At the RPBE level, germanium telluride (GeTe) (space group R3m) (polar rhombohedral structure, in uniaxial strain normal to (11-20), lateral lattice held) (remark: not checked against measurements; in r2SCAN an instability sets in before the peak) shows a theoretical strength in uniaxial strain, taken at the first true-stress peak of 7.09 GPa and an engineering strain corresponding to the ideal tensile strength of 24 %.

According to DFT-r2SCAN, tungsten carbide (WC) (space group P6̄m2) (structure type WC, uniaxial strain ⊥ (112̄0), laterally clamped) (remark: not checked against measurements) has a theoretical strength in uniaxial strain, taken at the first true-stress peak of 78.3 GPa, an engineering strain corresponding to the ideal tensile strength of 27 % and an ideal strength divided by the uniaxial-strain modulus of 0.106.